| Compound | Space group | Method | Formation energy from the elements [eV atom⁻¹] |
|---|---|---|---|
| orthorhombic WCoPt | Imm2 | DFT (r2SCAN) | -0.08 |